| formula | case | theory | remark | result |
|---|---|---|---|---|
| PtSeS on HfSSe | - | r²SCAN+rVV10 with HSE06 band edges | this method failed a lab check: barrier for holes | valence band discontinuity ΔE_v (positive if higher in HfSSe) 0.493 eV |
| amorphous ZrO2 with a ReY metal gate | - | r²SCAN | a learned potential made the glass; this method failed a lab check: effective work function on HfO₂ | eWF 3.526 eV |
| Al2O3(0001) (R-3c)/Ge(111) (Fd-3m) stack | - | r²SCAN+rVV10 | - | work of separation W_sep 0.85 J/m²; minimum distance across the interface d_min 1.86 Å; interfacial dipole energy -1.30 eV |
| Ba3P2O8(0001) (R-3m) on a MgPSe3(0001) (R-3) substrate | - | r²SCAN+rVV10 with HSE06 band edges | - | valence band discontinuity ΔE_v (positive if higher in Ba3P2O8) 1.03 eV; conduction band discontinuity ΔE_c (positive if higher in Ba3P2O8) 5.09 eV |
| CoSi2 on a Si(110) substrate, with interfacial Ag | - | r²SCAN with HSE06 band edges | this method failed its lab check | Schottky barrier height for electrons 0.50 eV; Schottky barrier height for holes 0.62 eV |
| WC(10-10) (P-6m2) on a Ba3In2O6(001) (I4/mmm) substrate | - | r²SCAN+rVV10 with HSE06 band edges | this method failed a lab check: a barrier's change between two metals on one substrate | Schottky barrier height for electrons 0.18 eV; Schottky barrier height for holes 1.94 eV |
| Si3Ge(110) (P-4m2) [diamond structure (100)] on a WSe2(0001) (P6_3/mmc) substrate | - | r²SCAN+rVV10 with HSE06 band edges | - | valence band discontinuity ΔE_v (positive if higher in Si3Ge) 0.59 eV; conduction band discontinuity ΔE_c (positive if higher in Si3Ge) 0.00 eV |
| Si3N4(10-10) (P31c)/GaSe(0001) (P6_3/mmc) stack | - | r²SCAN+rVV10 | - | work of separation W_sep 0.43 J/m²; minimum distance across the interface d_min 2.59 Å; interfacial dipole energy 1.07 eV |
| Li2O(111) (Fm-3m) on a SrBi2Ta2O9(110) (Cmc2_1) substrate | - | r²SCAN+rVV10 with HSE06 band edges | - | valence band discontinuity ΔE_v (positive if higher in Li2O) 0.86 eV; conduction band discontinuity ΔE_c (positive if higher in Li2O) 3.79 eV |
| In4Sn3O12(001) (P-1)/KLaTe2(0001) (R-3m) stack | - | r²SCAN+rVV10 | - | work of separation W_sep 0.82 J/m²; minimum distance across the interface d_min 2.49 Å; interfacial dipole energy 3.22 eV |
| La2TiO5(010) (Pnma) on a SiSe2(110) (Ibam) substrate | - | r²SCAN+rVV10 with HSE06 band edges | - | valence band discontinuity ΔE_v (positive if higher in La2TiO5) -0.08 eV; conduction band discontinuity ΔE_c (positive if higher in La2TiO5) 2.36 eV |
| Fd-3m LaRh2(110) on F-43m SiGe(110) | - | r²SCAN+rVV10 with HSE06 band edges | this method failed a lab check: a barrier's change between two metals on one substrate | Schottky barrier height for electrons 0.88 eV; Schottky barrier height for holes 0.13 eV |
| LaGa2 on an InAlP2(110) substrate | - | r²SCAN with HSE06 band edges | this method failed its lab check | Schottky barrier height for electrons 0.95 eV; Schottky barrier height for holes 1.29 eV |
| F-43m AlAs(110) on I-42d CuGaSe2(110) | - | r²SCAN+rVV10 | - | valence band discontinuity ΔE_v (positive if higher in AlAs) -0.44 eV |
| silicon replacing germanium at the interface between NiGe(010) and Ge(001) | impurity sheet density 1.55×10¹⁴ cm⁻² | HSE | an idealized interface; the same calculation in r2SCAN failed its lab check | ΔE_seg (bulk Ge → interface) -0.35 eV; ΔE_seg (NiGe bulk → interface) 0.01 eV; partitioning energy (bulk NiGe minus bulk Ge) -0.36 eV |
| Ni(001)/PdCoO2(01−12) | - | r²SCAN+rVV10 | - | work of separation W_sep 2.96 J/m²; work of adhesion W_ad (at most 2γ_metal) 2.96 J/m²; angle of contact 89 degrees; interlayer distance at the interface 1.57 Å |